Q: What does RPBE give for Al substituting for Si at the Σ9 (221)[1-10] symmetric tilt grain boundary in fluorite CoSi2 (one solute atom per 1.27 nm²) (remark: not checked against measurements)?
A: The minimum segregation energy over all sites, relative to a substitutional site in bulk CoSi2 (negative if bound) is -0.33 eV.